isolated Ru adatom on Ir(111) under 1.5% biaxial tensile strain by r2SCAN+rVV10 (remark: functionals disagree on its spin) → distance to the nearest Ir atom (at the easiest hop's saddle) 2.40 Å, height above the clean surface's outermost atom (at the easiest hop's saddle) 1.89 Å, Bader charge (at the easiest hop's saddle) 0.35 e, magnitude of its Hirshfeld spin moment (at the easiest hop's saddle) 2.41 μB